Computed values

formula	system	method	remark	momentum transfer cross-section σ_mt at a collision energy of 100 eV [Å²]	momentum transfer cross-section σ_mt at a collision energy of 300 eV [Å²]	momentum transfer cross-section σ_mt at a collision energy of 1000 eV [Å²]	momentum transfer cross-section σ_mt at a collision energy of 3000 eV [Å²]
pair of neutral V and Pb atoms in vacuum	lowest-lying state found, classical elastic scattering, repulsive part of the interaction, vs. relative kinetic energy	scalar-relativistic MP2	not checked against measurements; less sure, as one determinant describes the pair poorly	4.92	3.01	1.64	0.882
pair of neutral Zr and Cd atoms in vacuum	lowest-lying state found, classical elastic scattering, repulsive part of the interaction, vs. relative kinetic energy	scalar-relativistic MP2	not checked against measurements	5.04	3.17	1.82	0.970